DFT results

Calculations on a free-standing 0.38 nm thick (111) film of TaN (Fm-3m) (3 atomic layers, both faces Ta-terminated) with RPBE on rescaled r²SCAN geometries (remark: this method missed its lab check on elements' work functions) yield an electron work function of 4.66 eV.